First-principles data

W (Im-3m), under a constant hydrostatic pressure of 4 GPa, in tension along [111], other stresses relaxed, stress and strain counted from the hydrostatic state
functional: DFT (r2SCAN)
bond length d of the most stretched W–W pair at a tensile strain of 0%: 2.732 Å
bond length d of the most stretched W–W pair at a tensile strain of 1%: 2.759 Å
bond length d of the most stretched W–W pair at a tensile strain of 2.5%: 2.800 Å
bond length d of the most stretched W–W pair at a tensile strain of 5%: 2.868 Å
bond length d of the most stretched W–W pair at a tensile strain of 7.5%: 2.937 Å
bond length d of the most stretched W–W pair at a tensile strain of 10%: 3.005 Å